DFT results

At the DFT-r2SCAN level, MgNbIrZn (space group F-43m) shows a density of 9.97 g/cm³ and a cohesive energy of 4.58 eV/atom.
According to r2SCAN+rVV10, CsCu2NbSe2S2 (space group P-4) has a density of 3.92 g/cm³, an energy above competing phases of 51 meV/atom and a cohesive energy of 4.32 eV/atom.
At the r2SCAN+U level, YWO4 (space group Cmmm) shows a density of 7.13 g/cm³.
At the DFT-r2SCAN level, Ti3Ge3Sb2As (space group P4/nmm) shows a density of 6.94 g/cm³, an energy above competing phases of 54 meV/atom, a cohesive energy of 4.22 eV/atom and a states at Fermi level of 0.39 per eV per atom.
At the DFT-r2SCAN level, CaLaSnSbO7 (space group Imma) shows a density of 6.02 g/cm³, an energy above competing phases of -25 meV/atom and a cohesive energy of 5.49 eV/atom.
At the r2SCAN+rVV10 level, Ta4Nb3Te14 (space group P3) shows a density of 8.00 g/cm³, an energy above competing phases of 23 meV/atom, a cohesive energy of 4.69 eV/atom and a states at Fermi level of 0.32 per eV per atom.
According to r2SCAN+rVV10, Sc2Zr5S13 (space group P-1) has a density of 3.48 g/cm³, an energy above competing phases of 25 meV/atom and a cohesive energy of 5.79 eV/atom.
At the r2SCAN+rVV10 level, lutetium tritelluride (space group P-1) shows a density of 6.93 g/cm³, an energy above competing phases of 108 meV/atom, a cohesive energy of 3.89 eV/atom and a states at Fermi level of 0.21 per eV per atom.
At the DFT-r2SCAN level, GeNb5WSeS6 (space group Pm) shows a density of 5.86 g/cm³, an energy above competing phases of 120 meV/atom, a cohesive energy of 5.58 eV/atom and a states at Fermi level of 0.30 per eV per atom.
At the DFT-r2SCAN level, Cu3Zn2TaO6 (space group C2/m) shows a density of 6.92 g/cm³, an energy above competing phases of 62 meV/atom and a cohesive energy of 4.87 eV/atom.
At the DFT-r2SCAN level, Li3SrAlO4 (space group P-1) shows a density of 3.42 g/cm³, an energy above competing phases of 2 meV/atom and a cohesive energy of 5.04 eV/atom.
According to DFT-r2SCAN, spinel MgSc2Se4 (space group Fd-3m) has a density of 4.10 g/cm³, an energy above competing phases of -6 meV/atom and a cohesive energy of 4.67 eV/atom.